| crystal | symmetry | functional | bulk modulus B_0 [GPa] |
|---|---|---|---|
| Sr2Ca5Sn3N2 | Cmmm | DFT (r2SCAN) | 47 |
| ZrTiAg2Ge4 | P4mm | DFT (r2SCAN) | 115 |
| C₁₅H₂₆Br₂N₂Zn | P1 | r2SCAN+rVV10 | 12 |
| Li2Si2O5 | Ccc2 | DFT (r2SCAN) | 82 |
| Co₆TaSc₅ | Immm | DFT (r2SCAN) | 120 |
| Sn₄Ga₃ | C2/m | DFT (r2SCAN) | 55 |
| Al₄Mg₃ | R-3m | DFT (r2SCAN) | 50 |
| pyrochlore Ta₂Cd₂O₇ | - | DFT (r2SCAN) | 174 |
| CuPt₃Y₂Ge₄ | P-4m2 | DFT (r2SCAN) | 137 |
| Rh₂YB₂C | I4/mmm | DFT (r2SCAN) | 214 |
| alluaudite-type NaMnFe₂P₃O₁₂ | - | r2SCAN+U | 106 |
| Ca5In4Ge | P4/mmm | DFT (r2SCAN) | 40 |